Formula & Case & Theory & Remark & Ru 3d5/2 BE (vs. E$_{F}$, one-point calibration to experiment) [eV] & XPS chemical shift of Ru 3d5/2 from the substrate component [eV] & Ru 3d5/2 core-level shift excluding final-state screening, relative to the same line of the substrate [eV] & Relaxation contribution to the Ru 3d5/2 chemical shift with respect to the substrate peak [eV] \\
\hline
H_fcc/Ru(0001) at θ_H = 1 & surface Ru atom (bonded to 3 H and 9 Ru, and to Si of the adsorbate; 0.2 Å above the adsorbate-free surface's top heavy atom) beside intact adsorbed SiCl2, surface coverage 0.99 nm⁻² & r2SCAN ΔSCF on r2SCAN+rVV10 geometries & its lab check passed, but had no case like this; a bond of the surface opens & 280.02 & 0.03 & -0.06 & 0.09 \\